Computed values

PW91 predicts that white tin (Sn) (+1% biaxial strain parallel to (001)) (remark: without LO-TO splitting) has a highest optical phonon frequency at Γ of 119 1/cm. Experiment gives Sn (β-Sn, I41/amd) a highest zone-centre phonon of 126.6 cm⁻¹ (Γ5 mode, zero-pressure value of fit to pressure data, Raman spectroscopy).
MACE-MPA-0 (machine-learned potential) gives ZrSe2 (space group P42/nmc) (remark: without LO-TO splitting) a highest optical phonon frequency at Γ of 200 1/cm.
MACE-MPA-0 (machine-learned potential) gives Nb₃Pd₄Si₄W (space group Pm) (remark: without LO-TO splitting) a highest optical phonon frequency at Γ of 339 1/cm.
PET-MAD-S 1.6 (machine-learned potential) gives Al₂As₃GaIn₃N₃ (space group Cm) (remark: without LO-TO splitting) a highest optical phonon frequency at Γ of 675 1/cm.
r2SCAN meta-GGA gives Al₂Pt (space group I4/mmm) (-2% biaxial strain parallel to (001)) (remark: without LO-TO splitting) a highest optical phonon frequency at Γ of 439 1/cm.
SevenNet-0 (machine-learned potential) predicts that AlBi₃O₆ (space group Imm2) (remark: without LO-TO splitting) has a highest optical phonon frequency at Γ of 621 1/cm.
DFT (PBE) gives rutile-type O₂Zr (space group P4₂/mnm) (remark: without LO-TO splitting) a highest optical phonon frequency at Γ of 749 1/cm. Experiment gives O2Zr (monoclinic, P21/c) a highest zone-centre phonon of 757 cm⁻¹ (highest Raman-active mode, Raman spectroscopy).
WC predicts that V2MoRu (space group Fm-3m) (at 3 GPa) (remark: without LO-TO splitting) has a highest optical phonon frequency at Γ of 263 1/cm.
GFN1-xTB (tight binding) predicts that ordered Zr₀.₁₂₅Ti₀.₈₇₅N (space group C2/m) (remark: without LO-TO splitting) has a highest optical phonon frequency at Γ of 491 1/cm.
DFT (PBE) predicts that AlNi (space group R3̄m) (-0.8% biaxial strain parallel to (0001)) (remark: without LO-TO splitting) has a highest optical phonon frequency at Γ of 343 1/cm.
PET-MAD-S 1.6 (machine-learned potential) gives TaHfC2 (space group C2/m) (remark: without LO-TO splitting) a highest optical phonon frequency at Γ of 659 1/cm.
DFT (PBEsol) predicts that Al₂CoNi (space group P2/m) (remark: without LO-TO splitting) has a highest optical phonon frequency at Γ of 423 1/cm.